Computed values

With hybrid DFT (HSE06), we obtain for tetragonal Ba2V2Se2OF2 (I4/mmm, No. 139) (remark: not the ground state) a C44 of 42.59 GPa, a largest single-site spin moment (m_max) of 2.382 μ_B, a Poisson's ratio (Voigt–Reuss–Hill average) of 0.242, a longitudinal wave velocity of the polycrystalline aggregate of 4.677 km/s, a vt (polycrystal) of 2.728 km/s and a ΘD (elastic) of 334.9 K.

Calculations on tetragonal Ag-Cu-Pt compound AgCu2Pt (I-4m2, No. 119) with hybrid DFT (HSE06) yield a density of states within about 0.2 eV of the Fermi energy of 0.256 states/eV per atom.

Calculations on rhombohedral Sc2CS (R3m, No. 160) ((0001)-plane biaxial strain: -1%) with hybrid DFT (HSE06) yield a calculated lowest direct bandgap of 1.321 eV.

Calculations on cubic dimagnesium germanide with DFT-PBEsol yield a volume of 21.4 A^3/atom.